Compound, Space group, System, Method, Remark, Result
diamond (C), -, "substitutional sodium dopant, spin-polarized, total moment 1 μB at charge state -2 and 0 μB at charge state -3", HISS, an unsure charge correction, mass-weighted atomic displacement between the relaxed -2 and -3 charge states 0.86 amu^½ Å; maximum atomic displacement between charge states -2 and -3 0.15 angstrom
the reaction cyclo[C(CH2CH3)(SiH2)CHCHCHCH]* → cyclo[C(CH2CH3)(SiH)CHCHCHCH]* + H* on Co/Si-terminated CoSi2(110), -, -, optB88-vdW//rev-vdW-DF2, not checked against measurements, reaction energy with each species adsorbed separately 0.07 eV
wurtzite AlN, P63mc, "Be on Al's site next to O on N's site, charge 0", DFT (r2SCAN), -, "N Bader charge (mean of 3 atoms, 2.3 Å from defect centre) -2.41 e; Al Bader charge (mean of 3 atoms, 2.5 Å from defect centre) 2.41 e; N Bader charge (mean of 2 atoms, 3.2 Å from defect centre) -2.40 e; Al Bader charge (mean of 2 atoms, 3.6 Å from defect centre) 2.40 e; N Bader charge (mean of 2 atoms, 3.7 Å from defect centre) -2.40 e; Al Bader charge (mean of 2 atoms, 3.8 Å from defect centre) 2.40 e"
"monoclinic Hf0.5Zr0.5O2, space group P21/c, with Mg on 3.12% and Ta on 6.25% of cation sites", -, "relaxed lattice parameters and positions (zero stress), one Zr15Hf14Ta2MgO64 SQS, no configurational averaging", r2SCAN+rVV10, -, calculated density 7.964 g cm⁻³; effective polar optical phonon frequency 345 cm^-1
interstitial hydrogen in amorphous indium tin oxide (In:Sn = 5:1), -, "charge state -1, H bonded to two In atoms (1.93 and 2.15 Å), closest O 2.59 Å away from H", DFT (r2SCAN), a learned potential made the glass; this method's wavenumbers just missed their lab check, largest harmonic wavenumber of the hydrogen vibrations 1220 cm^-1; Bader charge of H -0.50 e
zinc blende GaP, -, "gallium on the phosphorus site, net charge -1, electron spin 1/2, roughly Cs local symmetry", hybrid DFT (HSE06), -, net spin magnetization summed over all Ga sites 0.67 electrons; net spin magnetization summed over all P sites 0.33 electrons
NTa, P-62m, Rh_i migration, PBEsol on r2SCAN geometries, not checked against measurements, "E_m along [001] 2.44 eV; upper limit on the migration energy for diffusion in all three dimensions 3.30 eV; ΔE (true interstitial − most stable form, on a host atom's site) 0.92 eV; direct interstitial hopping barrier (no intermediate substitutional configuration) 1.52 eV"
reaction SiH3CH3* → CH3* + SiH3* on Si-terminated IrSi(011) (axes b < a < c) precovered with 8.9 CH3 per nm², -, lateral cell area: 1.57 nm², RPBE//rev-vdW-DF2, not checked against measurements; the layer rearranges into a lower form than its reference; the layer has a lower arrangement that the search missed, reaction energy with each species adsorbed separately 1.64 eV
cubic O3Y2, Ia-3, "nitrogen-on-oxygen substitution neighboring a nitrogen-on-oxygen substitution, charge +1, spin 1/2, about C2 symmetry, nucleus: Y with 5 O at 2.23 to 2.30 Å and 1 N at 2.46 Å, 2.46 Å from the atom with the most spin, mean of 4 alike", hybrid DFT (HSE06), the isotropic part lacks core polarization, ⁸⁹Y hyperfine A-tensor eigenvalue of smallest magnitude -20.1 MHz; ⁸⁹Y hyperfine A-tensor eigenvalue of second-largest magnitude -20.2 MHz; largest-magnitude principal value of the ⁸⁹Y hyperfine tensor -27.9 MHz
N-for-O substitution in the near-interface region of SiO2 on polar-oriented 4H-SiC, -, "0.9 Å inside the amorphous SiO2 layer from interface 1, which it forms with the Si face ((0001)) of 4H-SiC, at a site with 2 bonds to Si", hybrid DFT (HSE06), one site in one model; its rebonding leaves an atom further out short of a bond, "net spin polarization N↑ − N↓ in charge state +1 0.00 μ_B; shortest bond length of the N atom, to C, charge state +1 1.552 angstrom; q_IAO(N), charge state +1 -0.84 e"
reaction C6H6* → cyclo[CCHCHCHCHCH]* + H* on Si-terminated tetragonal WSi2(112) precovered with 14.5 Si per nm², -, lateral cell area: 1.24 nm², rev-vdW-DF2, this method missed its lab check on clean surfaces' barriers; the layer rearranges into a lower form than its reference; an adsorbed state may be short-lived; the search may have missed a lower arrangement of the layer, activation energy from the adsorbed reactant 1.05 eV
Zr at the coincidence interface of Cu(111) with C-terminated 3C-SiC(-1-1-1), -, "one solute atom per 0.72 nm², matched at 13:9 surface cells, rotated by 13.9°, SiC strained by -1.4% and -1.4%", RPBE, "the same calculation in r2SCAN missed its lab check; an idealized interface, with no sites tried inside the SiC", "Rice-Wang ΔW_sep per solute, solute retained on the cleaved Cu surface (< 0 embrittling) 1.92 eV"
hydroxylated (0001) slab of wurtzite ZnO (bridging OH: 5.6 nm⁻²), -, "In atom (in C10H14InO4; bonded to 4 O, and to 2 O of the surface) of the adsorbed product of the step O-H* + In(acac)3 → O-In(acac)2* + Hacac, coverage = 0.92/nm2", r2SCAN on r2SCAN+rVV10 geometries, the slab has an unscreened polarization field; the product may have lower forms, "ground-state q_Bader(In) 2.01 e; net Bader charge of the core-ionized indium atom, core-hole charge included 2.47 e; number of electrons gained by the adsorbate on core-hole formation from Bader analysis, which overestimates the charge transfer 0.28"
periclase (MgO), -, "boron-on-magnesium substitution neighboring a titanium-on-magnesium substitution, charge -1, Cs symmetry, local vibrational mode: the only one, mainly a stretch of O-B", RPBE at r2SCAN's lattice, "its lab check passed, but had no case like this", harm. freq. 1000 cm^-1
hexagonal BN, -, "aluminum-on-boron substitution neighboring boron on the nitrogen site, at the measured lattice, charge -2, atom: N with 2 B at 1.41 Å and 1 Al at 1.77 Å, 1.8 Å from the defect", DFT (r2SCAN), -, N Bader charge q (ground state) -2.26 e; change in N Bader charge relative to the perfect crystal -0.04 e
ligand-transfer intermediate in the gas-phase reaction BBr3 + AlI3 → BBr2I + AlBrI2, -, "total spin 0, having both the existing and the new bonds", ωB97M-V//ωB97X-D3(BJ), not checked against measurements, ΔH(298 K) relative to separated reactants -21.9 kJ mol⁻¹
bulk ZnTe (F-43m) in which 1.56% of the tellurium sites are occupied by phosphorus (impurity density 2.8×10²⁰ cm⁻³), -, "neutral dopant repeated periodically, cell clamped at the dopant-free r2SCAN+rVV10 lattice, SO coupling ignored", LAK on r2SCAN geometries, the same calculation in HSE06 missed its lab check, "calculated host band gap change from the same number of free holes alone (jellium countercharge, no dopant atoms) 0.001 eV; optical bandgap increase of the undoped host with as many holes in a homogeneous neutralizing background 0.193 eV; hole effective mass from the plasma frequency (undoped host in jellium, same p) 0.518 mₑ; unscreened plasma energy of the undoped host at the same hole concentration with a jellium background 0.860 eV"
α-cristobalite SiO2(101) with a single-silanol density of 4.9 nm⁻², -, "reaction O-SiMeCl2* + NH3 → O-SiMeCl(NH2)* + HCl (co-reactant's ligand exchange; following O-H* + SiMeCl3 → O-SiMeCl2* + HCl; the grafted Si is bonded to one O of the surface), lateral cell size 1.63 nm²", transition-state theory on RPBE//r2SCAN+rVV10, r2SCAN+rVV10 missed its lab check on barriers, lg(k/s⁻¹) for passage over the barrier from the adsorbed state at 300 °C 1.4; lg(k/s⁻¹) for passage over the barrier from the adsorbed state at 400 °C 2.8
"Rh(CH2CHCH2)(CO)2* → Rh(CH2CHCH2)(CO)* + CO* over RhAl(110) terminated by Al and Rh, C2H5 precoverage 4.0 nm⁻²", -, lateral cell area: 1.01 nm², harmonic transition-state theory on r2SCAN+rVV10//rev-vdW-DF2, "the same calculation in rev-vdW-DF2 missed its lab check on clean surfaces' barriers; the layer rearranges into a higher form than its reference, and a lower one may exist; may be too fast, as any rise to the separated fragments isn't counted", base-10 logarithm of the forward reaction rate constant in s⁻¹ at 200 °C 10.6; base-10 logarithm of the forward reaction rate constant in s⁻¹ at 300 °C 11.0; base-10 logarithm of the forward reaction rate constant in s⁻¹ at 400 °C 11.3
transition state of the gas-phase ligand exchange Co(acac)2 + AlH(CH3)2 → CoH(acac) + Al(acac)(CH3)2, -, "quartet path, step 2 of 2; acac: acetylacetonate", ωB97X-D3(BJ), -, distance between the Al and O atoms that become bonded in the reaction 1.86 angstrom; Mayer bond index of the Al-O bond that the reaction creates 0.75
"MFM capacitor at V = 0 (film: Pca21 ZrO2 (001), both electrodes: Mo (110))", -, "8 cation planes thick, bcc Mo strained to fit the film, abrupt single-domain model, polarization counted from cubic fluorite, with 1/2 F added for each outermost cation at its top interface, polarized away from the top interface, planes counted from the interface that the polarization points away from", r2SCAN+rVV10, not checked against measurements, LDOS at E_F (cation plane 7) 0.0079 per eV per cation; LDOS at E_F (cation plane 8) 0.15 per eV per cation
bare m-ZrO2(-111) surface, -, "surface Zr atom (bonded to 7 O, and to S of the adsorbate; 1.5 Å below the adsorbate-free surface's top heavy atom) beside reacted MeSH (split into CH3S (on Zr) and H (on O)), coverage = 0.75/nm2", r2SCAN ΔSCF on r2SCAN+rVV10 geometries, "its lab check passed, but had no case like this; its calibration, in a metal, may not carry over; other products may be lower; less sure for a transition metal in a compound", "Zr 3d5/2 BE (vs. E_vac of the adsorbate-free surface, one-point calibration to experiment) 186.76 eV"
"Si(100)-(2×1), with one H on each dimer atom", -, "reaction Si-H* + Y(MeCp)3 → Si-Y(MeCp)2* + MeCpH (ligand exchange on a hydrogen-ended surface), 1.18 nm² cell", r2SCAN+rVV10, -, ZPE contribution to E_a (from the adsorbed state) -0.02 eV; zero-point correction to E_TS − E(separated reactants) -0.03 eV; vibrational zero-point contribution to the adsorption energy ΔE_ads in the pre-reaction complex -0.01 eV; zero-point energy correction to the reaction energy (separated reactants to separated products) 0.02 eV
As2Se3 (amorphous), -, "reaction As-Se + H2 → As-H + H-Se of one molecule with one As-Se bond, for cleavage of one 2.44 Å bond selected for a low transition-state energy, where the attacked As has 3 Se neighbors and the departing Se has 2 As neighbors, with an As–Se–As angle of 84°", PBE0-D3(BJ) on r2SCAN+rVV10 geometries, "barely checked against measurements; a learned potential made the glass; other bonds change too; probably about 0.2 eV too low, to judge by coupled cluster on molecules", transition-state energy relative to the gas-phase molecule and pristine glass 1.16 eV; energy barrier relative to the most stable pre-reaction complex at the bond 1.00 eV